Computed values

With r2SCAN, we obtain for K3Pd3P2 in R-3m an interband ε2 (0.5 eV) of 26, an interband ε2 (0.75 eV) of 20, an interband ε2 (1 eV) of 12, an interband ε2 (1.25 eV) of 9.8, an interband ε2 (1.5 eV) of 8.8 and an interband ε2 (2 eV) of 3.9.